With r2SCAN+U+rVV10, we obtain for V2TiO4 (Fd-3m, #227) a crystal density of 4.63 g cm⁻³ and a decomposition energy (negative if stable) of 7 meV per atom.

With r2SCAN+D4, we obtain for GeTe (Pnma) a net magnetic moment μ of 0.00 Bohr magnetons per atom.

Calculations on 24R-silicon carbide with r2SCAN+rVV10 yield a net magnetic moment μ of 0.00 Bohr magnetons per atom.

With r²SCAN, we obtain for SnTi3C2 MAX phase a crystal density of 5.97 g cm⁻³, a cohesion energy of 6.32 eV per atom and a Fermi-level density of states of 0.334 per eV per atom. Experiment gives SnTi3C2 (P63/mmc) a density of 5.95 g/cm³ (theoretical density from lattice parameters).